Simulation summary

At the SevenNet-0 (machine-learned potential) level, Hf2Se3 (space group C2/m) shows a VRH shear modulus G of 27.31 GPa, a VRH-averaged elastic modulus E of 71.56 GPa, a Poisson's ratio from the Hill-averaged bulk and shear moduli of 0.310, a longitudinal sound speed in the polycrystalline material of 3.365 km s⁻¹, a polycrystalline transverse sound velocity of 1.765 km s⁻¹ and a Debye temperature from elastic constants of 208.2 K.

According to MACE-MPA-0 (machine-learned potential), Ag4Hg2Si2SeSTe6 (space group P1) has a heat of formation of -0.17 eV/atom.

At the Stillinger-Weber (force field) level, Hg3ZnS2Se2 (space group P3m1) shows a wavenumber of the lowest-lying optical phonon at the Brillouin zone centre (negative if imaginary) of 35.13 1/cm.

At the PBEsol level, Sr2CaMgCl8 (space group Cmmm) shows an average electron effective mass of 0.52 m_0.

At the PET-OMat-S (machine-learned potential) level, La2Ni17 (space group R-3m) (remark: without LO-TO splitting) shows an ω_max(Γ) of 321 1/cm.

At the PBEsol level, Ni4BSi (space group P4/mmm) shows a B0 of 214 GPa.

According to r2SCAN, LiSr2AuO4 (space group P4/mmm) (+2% biaxial strain in the (001) plane) has a calculated bandgap energy of 1.60 eV.

At the rev-vdW-DF2 level, CoI3 (space group C2/m) (-1.6% uniaxial strain along [010]) shows a calculated smallest direct gap of 0.627 eV.

At the PET-OMAD-S (machine-learned potential) level, Ag2CdSiS4 (space group Pmn21) shows a wavenumber of the lowest-lying optical phonon at the Brillouin zone centre (negative if imaginary) of 34.59 1/cm.

At the rev-vdW-DF2 level, C5N4 (space group R3c) (+2.25% shear strain between [1-100] and [11-20]) shows a calculated smallest direct gap of 5.641 eV.

According to PET-OMAD-S (machine-learned potential), Ga4In3N7 (space group R3m) has a VRH shear modulus G of 69.79 GPa, a VRH-averaged elastic modulus E of 181.6 GPa, a C11 of 257.0 GPa, a C12 of 99.64 GPa, a C13 of 85.65 GPa and a C33 of 316.3 GPa.

At the HSE06 level, Mg2Nb2O7 (space group C2/m) shows a calculated smallest direct gap of 5.110 eV, a directional harmonic mean hole mass ⟨1/mh*⟩⁻¹ of 1.450 m_0 and a median of the optical transition energies of 9.705 eV.

According to PBEsol, alpha-quartz GeO2 (+1.5% uniaxial strain along [1-100]) (remark: doubtful: two programs disagree under PBEsol) has a directional harmonic mean hole mass ⟨1/mh*⟩⁻¹ of 5.895 m_0.

According to PBEsol, HfMnPtRh (space group F-43m) has a wavenumber of the lowest-lying optical phonon at the Brillouin zone centre (negative if imaginary) of 102.4 1/cm.

At the rVV10 level, C8H10N2O3 (space group Cc) (at 8 GPa) (remark: doubtful: the cell isn't fully relaxed) shows a calculated bandgap energy of 2.12 eV.

According to PET-OMAD-S (machine-learned potential), Pb4SnS5 (space group R-3m) (+6.75% shear strain between [11-20] and [1-100]) has a ΔE vs. the undeformed cell of 10.66 meV per atom and a τ_shear of 2.015 GPa.